DFT results

compound  space group  method  result
CsKNbSe2S  C2/m  r2SCAN+rVV10 shifted to the HSE06 gap  index of refraction for b-polarized light (589 nm) 2.16; 589 nm refractive index for polarization 25° off the c-axis 2.38; real part of the refractive index at 589 nm with the electric field 14° off the a axis 2.42
C₁₆H₁₄N₂NiO₅  No. 2  r2SCAN+rVV10 shifted to the HSE06 gap  589 nm refractive index for polarization 16° off the c-axis 1.59; refractive index at 589 nm in a direction 15° from the b axis 1.88; real part of the refractive index at 589 nm with the electric field 36° off the a axis 2.02